[harmonic transition-state theory on rev-vdW-DF2] *CH3Cl → *CH3 + *Cl over W(110) (remark: this method missed its lab check on barriers; a structure isn't fully relaxed): log10 of the forward rate constant in s⁻¹ at 200 °C = 10.2, log10 of the forward rate constant in s⁻¹ at 300 °C = 10.8, log10 of the forward rate constant in s⁻¹ at 400 °C = 11.1, lg(k_rev/s⁻¹) at 300 °C, site-normalised, unit coverages = -9.8, common logarithm of the reaction probability per molecule striking the surface from the gas at 300 °C = 0.0
[LAK with a full core hole on r²SCAN geometries] a-InGaZnO (In:Ga:Zn = 1:3:2), O atom (of those within 4 Å) whose 1s level changes most at an O vacancy (charge 0) (remark: such values missed their lab check; a learned potential made the glass): O K-edge absorption centroid shift relative to the same atom without the defect, averaged over the 3 sites coordinated by 1 In and 2 Ga = -0.23 eV, shift of the centroid of the O K-edge absorption (relative to the same atom without the defect, mean over the 3 sites where it's bonded to 1 In, 2 Ga and 1 Zn) = -0.05 eV
[RPBE + dilute-defect thermodynamics] hafnium monosilicide in Pnma, No. 62, 0.2 at% Si above stoichiometry (remark: the same calculation in r2SCAN missed its lab check on diffusion in compounds): effective activation energy of Si vacancy diffusion along the c axis at 300 °C (formation + migration) = 6.70 eV, total effective activation energy Qc for diffusion parallel to the c axis by the Hf antisite/vacancy defect pair at 300 °C, sum of formation and migration terms = 13.18 eV, effective activation energy of Si interstitial diffusion along the c axis at 300 °C (formation + migration) = 4.53 eV
[r²SCAN-D4/SMD//B3LYP-D4] the aqueous cleavage of the Si-Si bond of Si(SiH3)F2-SiH3 (a cluster model of silicon) by water, 3 further explicit waters, in pure water, associative path (remark: this method missed its lab check): ΔG‡ at 25 °C (maximum rise in G from the reactants or any prior minimum) = 71.2 kJ mol⁻¹, lg(k/s⁻¹) per bond from Eyring theory in pure H2O at 25 °C = 0.3
[ωB97M-V//r²SCAN+rVV10] amorphous Si3N4, surface groups: 4.3 NH2/nm² + 4.3 NH/nm², HfCl4 adsorbed on a full inhibitor layer of methanesulfonic acid (bound by MeSO3H + NH2* → CH3SO3* + NH3; 3.4 per nm²), less one molecule per cell,, 1.16 nm² of surface per supercell (remark: not checked against measurements; a better pose may have been missed; one patch of a glass that a learned potential made; the slab has a lower form): ΔE_ads for the molecularly adsorbed state (negative = stable) = -1.31 eV
[r²SCAN+rVV10] WS2/MoS2/WS2 trilayer with AbA BcB CaC stacking (bottom to top), stacking order: bottom → top, anions: uppercase, in-plane lattices: strained to match (remark: not checked against measurements): fraction of the CBM probability density in layer 2 from the bottom = 100 %, fraction of the CBM probability density in layer 3 from the bottom = 0.00 %
[HSE06-D3(BJ)//r²SCAN+rVV10 with a CCSD(T) cluster correction] (101) surface of α-cristobalite SiO2 with a single-silanol density of 4.9 nm⁻², etch step (*O)3Si(OCH3) + HF(g) → (*O)2SiF(OCH3) + *OH (HF breaking the Si-O back bond), simulation box with 1.63 nm² in-plane area (remark: r2SCAN+rVV10 missed its lab check on barriers): E_act (adsorbed reactants → TS) = 1.76 eV, transition-state energy relative to the separated reactants = 1.10 eV, reverse activation barrier = 0.71 eV
[transition-state theory on rev-vdW-DF2//r²SCAN+rVV10] bare C54-TiSi2(001), reaction [C2H6N]* + HfCl4 → Cl* + [C2H6N]HfCl3 at a full inhibitor layer of (dimethylamino)trimethylsilane (bound by SiMe3(NMe2) → SiC3H9* + C2H6N*; 1.3 per nm²), 1.57 nm² cell, gas at 10 Pa (remark: not checked against measurements; from a constrained structure, not a true saddle; the slab has a lower form; the top may be a constrained point on the way into the layer; with estimated vibrations): Arrhenius activation energy for reaction from the adsorbed state (250 °C) = 0.05 eV, common logarithm of the forward reaction rate coefficient (per second, from the adsorbed state) at 250 °C = 13.0, log10 of the probability of reaction per gas-surface collision at 250 °C = -0.5
[hybrid DFT (HSE06)] 4H-silicon carbide in P63mc, No. 186, nearest-neighbor Mg_Si–V_C pair, 4H polytype, charge +1, spin 1/2, on the hexagonal site of Si and the quasi-cubic site of C, about C1 symmetry, nucleus: C with 3 Si at 1.82 to 1.84 Å and 1 Mg at 2.09 Å, 3.39 Å from the atom with the most spin: isotropic HFCC for ¹³C = 10.9 MHz, axial component b of the carbon-13 hyperfine tensor (A∥ = a + 2b) = 6.39 MHz, spin density integrated over the atom's Voronoi cell = 0.062 electrons, PAW-sphere s spin population of the atom = 0.003 electrons, PAW-sphere p spin population of the atom = 0.035 electrons
[r²SCAN+rVV10] Si adatom on free-standing monolayer 2H-WS2 (remark: not checked against measurements): binding energy of the free neutral atom to the sheet (positive if bound) = 1.32 eV
[ωB97X-D3(BJ)] gaseous Si2H5Cl⁺, doublet, cation of: chlorodisilane: distance between bonded silicon and hydrogen atoms = 1.472 Å, Si–Si interatomic distance = 2.648 Å, distance between bonded silicon and chlorine atoms = 1.989 Å
[harmonic transition-state theory on RPBE//rev-vdW-DF2] the reaction CH2OH* → CHOH* + H* on Co/Si-terminated CoSi2(110): log10 of the forward rate constant in s⁻¹ at 200 °C = 7.8, log10 of the forward rate constant in s⁻¹ at 300 °C = 8.8, log10 of the forward rate constant in s⁻¹ at 400 °C = 9.5, lg(k_rev/s⁻¹) at 300 °C, site-normalised, unit coverages = 9.2